Calculations on a two-dimensional crystal of Ga$_{4}$TeSe$_{3}$ [Cm] (1-layer) with PBE+D3(BJ) (remark: doubtful) yield an ionization energy of 5.62 eV. With DFT (PBEsol), we obtain for Ge$_{2}$Sb$_{2}$Te$_{5}$ [Cm] a volume of 29.7 Å³/atom. Calculations on LaNiAlSb [Pmn2$_{1}$] with SevenNet-l3i5 (machine-learned potential) yield a lowest optical phonon at the zone centre (negative if imaginary) of 42.18 cm⁻¹. Calculations on a two-dimensional crystal of BiSbTe$_{3}$ [R3m] (3-layer) with PBE+D3(BJ) (remark: doubtful) yield an ionization energy of 4.79 eV. Calculations on the (110) surface of VPtSi [F$\bar{4}$3m] (10.3 Å thick layer) with DFT (PBE) (remark: doubtful) yield a surface energy of 1.67 J/m2. With HSE06 hybrid DFT, we obtain for the (10$\bar{1}$0) surface of Ge$_{3}$Sn [P$\bar{3}$m1] (slab thickness 7.2 Å, H-passivated) a calculated smallest direct gap of 1.328 eV. With r2SCAN+D3(BJ), we obtain for VNbO$_{4}$ [P2$_{1}$/c] a net magnetic moment of 0.33 μB/atom. Calculations on the (001) surface of scheelite-type CaMoO$_{4}$ [I4$_{1}$/a] (5.7 Å thick layer) with DFT (PBE) yield an ionization energy of 7.11 eV. Calculations on Sb4Se3Te3 [Pm] with MACE-MPA-0+D3(BJ) (machine-learned potential) yield a bulk modulus of 35 GPa. Calculations on Bi substituting for Sn in SnSi2Ge3 [I-4m2] (1 in 5) with DFT (PBEsol) yield a lattice constant a of 4.060 Å, a lattice constant c of 17.36 Å, a mean distance from the doped site to its 4 nearest neighbours of 2.711 Å and a change in volume per atom of 1.198 %. Calculations on a (001)-oriented slab of SiO$_{2}$ (thickness t ≈ 9 Å) with DFT-LDA yield a calculated smallest direct gap of 3.664 eV. With PBE+D3, we obtain for In4P3As [Amm2] (remark: doubtful: it includes the strain energy of another functional's geometry) a formation energy of -0.24 eV/atom.